HSE gives a Fe dopant on an Y site (Fe_Y) in cubic yttrium oxide (charge -2, spin 3/2, on the Y site with 6 O at a mean 2.28 Å, about C1 symmetry, nucleus: O with 4 Y at 2.23 to 2.30 Å, 3.77 Å from the atom with the most spin) a smallest-magnitude principal value of the ¹⁷O hyperfine tensor of 2.12 MHz, a principal component of A(¹⁷O) with the second-largest magnitude of 2.27 MHz, a ¹⁷O principal hyperfine coupling constant (largest in magnitude) of 3.12 MHz and a core-polarisation term of the isotropic ¹⁷O HFCC of -0.30 MHz.
HSE gives a F–Nb defect pair (F_O–Nb_Zr) in m-zirconia (charge +1, spin 1/2, on the O site with 3 Zr at a mean 2.09 Å, about C1 symmetry, nucleus: O with 1 Nb at 1.99 Å and 2 Zr at 2.11 to 2.18 Å, 1.99 Å from the atom with the most spin) a smallest-magnitude principal value of the ¹⁷O hyperfine tensor of -1.64 MHz, a principal component of A(¹⁷O) with the second-largest magnitude of 5.11 MHz, a ¹⁷O principal hyperfine coupling constant (largest in magnitude) of 5.83 MHz and a core-polarisation term of the isotropic ¹⁷O HFCC of 0.11 MHz.